Calculations on Mg_Sc in rhombohedral Sc6TeO12 in R-3, no. 148 with the study of a defect (r2SCAN, against HSE06's band edges, with one trapped carrier's self-interaction removed) yield an E_f(defect) at EF = (EV + EC)/2 for the most favorable chemical potentials of 0.25 eV. With the study of a defect (r2SCAN+rVV10, against HSE06's band edges, with one trapped carrier's self-interaction removed), we obtain for Zr_Pa in orthorhombic PaOI3 in Pnma, no. 62 an E_f(defect) at EF = (EV + EC)/2 for the most favorable chemical potentials of 0.79 eV. Calculations on Sb on Te's site in KAcTe2 in R-3m with the study of a defect (r2SCAN+rVV10, against HSE06's band edges) yield an E_f(defect) at EF = (EV + EC)/2 for the most favorable chemical potentials of 1.05 eV. Calculations on K_Ba in orthorhombic Na2LiBa4AgTe4F4 in P222, no. 16 with the study of a defect (r2SCAN+rVV10, against HSE06's band edges, with one trapped carrier's self-interaction removed) yield an E_f(defect) at EF = (EV + EC)/2 for the most favorable chemical potentials of -0.31 eV. With the study of a defect (r2SCAN, against HSE06's band edges, with one trapped carrier's self-interaction removed), we obtain for N_O in trigonal RbTl3V2O7 in P3m1, no. 156 an E_f(defect) at EF = (EV + EC)/2 for the most favorable chemical potentials of 1.87 eV. With the study of a defect (r2SCAN+rVV10, against HSE06's band edges), we obtain for H_i in rhombohedral Li2Ca2MgSn2Te6 in R-3m, no. 166 an E_f(defect) at EF = (EV + EC)/2 for the most favorable chemical potentials of 1.40 eV. Calculations on H_i in orthorhombic Be3SeS2 in Pmn2_1, no. 31 with the study of a defect (r2SCAN, against HSE06's band edges) yield an E_f(defect) at EF = (EV + EC)/2 for the most favorable chemical potentials of 2.57 eV. Calculations on H_i in triclinic Zn2Be8PoTe9 in P1, no. 1 with the study of a defect (r2SCAN+rVV10, against HSE06's band edges) yield an E_f(defect) at EF = (EV + EC)/2 for the most favorable chemical potentials of 1.61 eV. Calculations on H_i in monoclinic Be2SnSiAs4 in Pc, no. 7 with the study of a defect (r2SCAN+rVV10, against HSE06's band edges) yield an E_f(defect) at EF = (EV + EC)/2 for the most favorable chemical potentials of 1.83 eV. Calculations on P on S's site in KCuBeTiSe3S in Ama2 with the study of a defect (r2SCAN, against HSE06's band edges, with one trapped carrier's self-interaction removed) yield an E_f(defect) at EF = (EV + EC)/2 for the most favorable chemical potentials of 0.62 eV. With the study of a defect (r2SCAN+rVV10, against HSE06's band edges), we obtain for H_i in monoclinic Se4S in C2, no. 5 an E_f(defect) at EF = (EV + EC)/2 for the most favorable chemical potentials of 1.20 eV. With the study of a defect (r2SCAN+rVV10, against HSE06's band edges), we obtain for H_i in tetragonal Cu2MgSiTe4 in I-4, no. 82 an E_f(defect) at EF = (EV + EC)/2 for the most favorable chemical potentials of 1.53 eV. With the study of a defect (r2SCAN+rVV10, against HSE06's band edges, with one trapped carrier's self-interaction removed), we obtain for Na_Cd in orthorhombic ordered CdTe0.25Se0.75 in Pmm2, no. 25 an E_f(defect) at EF = (EV + EC)/2 for the most favorable chemical potentials of 0.82 eV. Calculations on Cu_i in monoclinic LuYAl2O6 in P2_1/m, no. 11 with the study of a defect (r2SCAN, against HSE06's band edges) yield an E_f(defect) at EF = (EV + EC)/2 for the most favorable chemical potentials of 6.31 eV and an E_f(Cu_i) at EF = E_VBM + Eg/2 with μ_Cu at its elemental value of 6.31 eV. Calculations on H_i in tetragonal LiZnAlAs2 in P-4m2, no. 115 with the study of a defect (r2SCAN, against HSE06's band edges) yield an E_f(defect) at EF = (EV + EC)/2 for the most favorable chemical potentials of 1.80 eV. With the study of a defect (r2SCAN, against HSE06's band edges), we obtain for V_Ag in monoclinic AgAu2Sc2InO6 in C2/m, no. 12 an E_f(defect) at EF = (EV + EC)/2 for the most favorable chemical potentials of 0.43 eV.